DFT results

Within HSE06, InGa₂Zn in #123 (constrained to the InGa₂Sn lattice) is found to have a density of states within about 0.2 eV of the Fermi energy of 0.398 states/eV per atom.

Within PBEsol, TaVMoRh in #216 is found to have a density of states within about 0.2 eV of the Fermi energy of 1.172 states/eV per atom, an average Fermi velocity of 2.591 10⁵ m/s, a polycrystalline shear modulus in the Voigt-Reuss-Hill approximation of 96.69 GPa, a VRH-averaged elastic modulus E of 256.8 GPa, a c11 of 388.9 GPa and a c12 of 178.6 GPa.

Ta₃Nb₅Pt₂ in #38 (shear strain of +3.6% between the [010] and [100] directions) was studied in HISS, where its density of states within about 0.2 eV of the Fermi energy equals 0.767 states/eV per atom, its E_strain equals 3.554 meV per atom and its shear stress equals 1.999 GPa.

Within mBEEF, MoRuIrO₆ in #156 ((0001) biaxial strain, ε∥ = +1%, ε⊥ = 0) is found to have a density of states within about 0.2 eV of the Fermi energy of 0.244 states/eV per atom, a spin polarisation of the electronic states near the Fermi level of 8.14 %, a maximum local spin moment of 1.799 μB, an E_strain of 3.542 meV per atom and a mean in-plane normal stress in the tension-positive convention of 6.540 GPa.

Within r2SCAN+D3(BJ), LaInGe in #12 is found to have a density of states within about 0.2 eV of the Fermi energy of 0.434 states/eV per atom.

Within PBEsol, LaZnSi in P63/mmc is found to have a density of states within about 0.2 eV of the Fermi energy of 0.757 states/eV per atom, a polycrystalline shear modulus in the Voigt-Reuss-Hill approximation of 61.26 GPa, a VRH-averaged elastic modulus E of 147.9 GPa, a c11 of 181.9 GPa, a c12 of 44.89 GPa and a c13 of 48.38 GPa.

Within LDA+SOC, TaVCN in #44 is found to have a density of states within about 0.2 eV of the Fermi energy of 0.716 states/eV per atom and an average Fermi velocity of 2.437 10⁵ m/s.

Within r2SCAN+SOC, Pb₅C₄Ge in #8 is found to have a density of states within about 0.2 eV of the Fermi energy of 0.107 states/eV per atom.

Within HSE06, AuZn₃ in #221 is found to have a density of states within about 0.2 eV of the Fermi energy of 0.211 states/eV per atom and an average Fermi velocity of 15.02 10⁵ m/s.

HfSnSe₄ in #65 was studied in r2SCAN+rVV10, where its density of states within about 0.2 eV of the Fermi energy equals 0.139 states/eV per atom.

Within HISS, V2TaMoSi4 in Pmm2 is found to have a density of states within about 0.2 eV of the Fermi energy of 0.315 states/eV per atom.

Within LDA (VWN), Ta₃Mo₅ in #123 is found to have a density of states within about 0.2 eV of the Fermi energy of 0.480 states/eV per atom.

Within HSEsol, Ti₄GeC₂S in #187 (constrained to the Hf₄GeC₂S lattice) is found to have a density of states within about 0.2 eV of the Fermi energy of 0.403 states/eV per atom.

Within WC, Y₂In₂S in #166 (biaxially strained by +2% in the (0001) plane) is found to have a density of states within about 0.2 eV of the Fermi energy of 0.651 states/eV per atom.

Within PBEsol, Sb₂GeS in #122 is found to have a density of states within about 0.2 eV of the Fermi energy of 0.529 states/eV per atom.

L12 NiPt₃ in #221 was studied in MN15-L (remark: doubtful: the run may have ended in a false, metastable or unconverged electronic or spin state), where its density of states within about 0.2 eV of the Fermi energy equals 2.021 states/eV per atom and its average Fermi velocity equals 2.363 10⁵ m/s.

NiZnGa in #131 was studied in SCAN, where its density of states within about 0.2 eV of the Fermi energy equals 0.361 states/eV per atom.

Within rSCAN, AuTi₂As₃ in #115 is found to have a density of states within about 0.2 eV of the Fermi energy of 0.501 states/eV per atom.

YTaGe in #129 (constrained to the YZrGe lattice) was studied in vdW-DF3-opt2, where its density of states within about 0.2 eV of the Fermi energy equals 0.981 states/eV per atom.

Within GFN1-xTB (tight binding), SnGe₇C₂ in #119 (biaxially strained by +2% in the (100) plane) is found to have a density of states within about 0.2 eV of the Fermi energy of 0.202 states/eV per atom, an E_strain of 3.672 meV per atom and a mean in-plane normal stress in the tension-positive convention of 1.962 GPa.

Within r2SCAN+rVV10, Ti₂SSe₂Te in #156 is found to have a density of states within about 0.2 eV of the Fermi energy of 0.316 states/eV per atom.

Mn2GaSi in P4/mmm (on the lattice of Mn2AlSi) was studied in AM05, where its density of states within about 0.2 eV of the Fermi energy equals 0.945 states/eV per atom, its average Fermi velocity equals 2.804 10⁵ m/s, its spin polarisation of the electronic states near the Fermi level equals -70.34 % and its maximum local spin moment equals 1.208 μB.

InBi in I4/m was studied in r2SCAN, where its density of states within about 0.2 eV of the Fermi energy equals 0.491 states/eV per atom.

Within r2SCAN, Co₂N in #58 (shear strain of +3.6% between the [010] and [100] directions) is found to have a density of states within about 0.2 eV of the Fermi energy of 0.792 states/eV per atom, an E_strain of 5.461 meV per atom and a shear stress of 5.473 GPa.

Within r2SCAN+rVV10, IrCo₂Al₃ in #65 is found to have a density of states within about 0.2 eV of the Fermi energy of 0.371 states/eV per atom.

Within PBEsol, TaMo₇ in #139 is found to have a density of states within about 0.2 eV of the Fermi energy of 0.553 states/eV per atom, a polycrystalline shear modulus in the Voigt-Reuss-Hill approximation of 121.0 GPa, a VRH-averaged elastic modulus E of 315.9 GPa, a c11 of 426.5 GPa, a c12 of 219.5 GPa and a c13 of 167.7 GPa.

Within AM05+SOC, CaLaIrGa in #38 is found to have a density of states within about 0.2 eV of the Fermi energy of 0.694 states/eV per atom and an average Fermi velocity of 3.215 10⁵ m/s.

Ag5Sn in R32 was studied in HSE06, where its density of states within about 0.2 eV of the Fermi energy equals 0.251 states/eV per atom.

HfNb2Se5Te in Cm was studied in r2SCAN+SOC, where its density of states within about 0.2 eV of the Fermi energy equals 0.541 states/eV per atom.

Ti₃Ru₄Cu in #47 (constrained to the Ti₃Ru₄Al lattice) was studied in r2SCAN, where its density of states within about 0.2 eV of the Fermi energy equals 0.677 states/eV per atom.

Hf₂V₂N₃ in #44 was studied in HSE06, where its density of states within about 0.2 eV of the Fermi energy equals 0.398 states/eV per atom.

Within LDA, Sr₂Au₃Ge in #166 is found to have a density of states within about 0.2 eV of the Fermi energy of 0.412 states/eV per atom.